Calculated properties

Sr5Ag2In (Fmmm), Ba substituting for Sr (9-fold site), 1 in 20; DFT-PBEsol; DOS near EF (about ±0.4 eV): 0.817 states/eV per atom
Ni₃AgIn₂ (P6̄m2), substitutional zinc on the indium site (ZnIn) (6-fold site), 1 in every 12 substituted; BLYP; DOS near EF (about ±0.4 eV): 0.766 states/eV per atom
Ru₆GaGe (P6̄m2); DFT-HSE06 (remark: doubtful: the average over energy may be far from the value at the Fermi level itself, and can even change the other way); DOS near EF (about ±0.4 eV): 0.952 states/eV per atom
MgYRh (Pnma), substitutional silver on the magnesium site (AgMg), 1 in every 8 substituted; DFT-r2SCAN; DOS near EF (about ±0.4 eV): 0.466 states/eV per atom
Nb₂WMo₄ (R3m), substitutional tin on the niobium site (SnNb) (site 1 of 2), 1 in every 8 substituted; DFT-r2SCAN; DOS near EF (about ±0.4 eV): 0.521 states/eV per atom
Zr₅NbB₃C₂ (C2/m); HSE03; DOS near EF (about ±0.4 eV): 0.300 states/eV per atom; ΔH_mix relative to Zr₅NbC₅ (C2/m) and Zr₅NbB₅ (C2/m): -38.30 meV per atom
CoAuAgSn₂ (P3m1), neutral gold vacancy (VAu), periodic cell with 30 atoms; DFT (LDA); DOS near EF (about ±0.4 eV): 0.520 states/eV per atom; maximum local spin moment: 0.005 Bohr magnetons
In₅GaAs₂Sb₄ (Pm); DFT-r2SCAN; DOS near EF (about ±0.4 eV): 0.454 states/eV per atom
W2RhCo (I4/mmm); rMS-RPBEl; DOS near EF (about ±0.4 eV): 0.545 states/eV per atom
Ta₂WO₆ (P4₂/mnm); TM; DOS near EF (about ±0.4 eV): 0.316 states/eV per atom
Fe₆Al₂B (P6̄2m); DFT (LDA); DOS near EF (about ±0.4 eV): 0.758 states/eV per atom; near-EF spin polarization: -28.76 %; maximum local spin moment: 2.147 Bohr magnetons
hexagonal close-packed Al; r2SCAN-L; DOS near EF (about ±0.4 eV): 0.400 states/eV per atom